PBEsol gives MnY2Mg3 [P4/mmm] a density of states within about 0.2 eV of the Fermi energy of 0.962 states/eV per atom, a spin polarization around the Fermi energy of -3.63 %, a Voigt–Reuss–Hill shear modulus of 22.31 GPa, a VRH-averaged elastic modulus E of 57.54 GPa, a C11 of 58.71 GPa and a C12 of 34.40 GPa.
PBEsol gives Mo3Ti3Ge2Si [P-62m] (-1% [0001] uniaxial strain) a density of states within about 0.2 eV of the Fermi energy of 0.795 states/eV per atom, an energy relative to the unstrained structure of 0.972 meV per atom and a uniaxial tensile stress (negative in compression) of -2.170 GPa.
HSE06 predicts that Zr2N [P42/mnm] has a density of states within about 0.2 eV of the Fermi energy of 0.353 states/eV per atom.
r²SCAN+SOC gives Ni3La2Ge [P-6m2] a density of states within about 0.2 eV of the Fermi energy of 0.650 states/eV per atom.